crystal & space group & system & functional & remark & result \\
\hline
CrFe5Pt & R3m & - & SevenNet-l3i5 (machine-learned potential) & - & K_0 244 GPa \\
WMoO6 & Cmmm, No. 65 & - & MACE-MPA-0 (machine-learned potential) & - & min. optical phonon freq. at Γ (imag. as negative) -192.3 cm-1 \\
epsilon1-Cu3Ge & Pmmn & +2% uniaxial strain along [100] & SOGGA11 & - & average DOS within approximately ±0.2 eV of the Fermi level 0.277 states/eV per atom \\
Si5C3 & P-4m2, No. 115 & - & DFT-HSE06 & doubtful & average DOS within approximately ±0.2 eV of the Fermi level 0.090 states/eV per atom \\
L12 Fe3Ga & - & -1.5% uniaxial strain along [111] & WC & - & net magnetization 1.74 μ_B/atom \\
CuAs2O6 & P-1 & -2.4% uniaxial strain along [010] & HSE06+D3 & - & calculated E_g 3.92 eV \\
Hf2WAl2Ga & C2/m, No. 12 & +4.5% shear strain between [001] and [010] & DFT-r2SCAN & - & average nearest-neighbour interatomic distance 2.742 Å; shortest W nearest-neighbour distance 2.623 Å; longest W bond length in the first coordination shell 2.684 Å \\
Ti3Ru2Cu & P4/mmm, No. 123 & - & DFT-r2SCAN & - & unit-cell parameter a 3.067 Å; unit-cell edge length c 9.197 Å; ρ 7.854 g cm⁻³; average nearest-neighbour interatomic distance 2.649 Å \\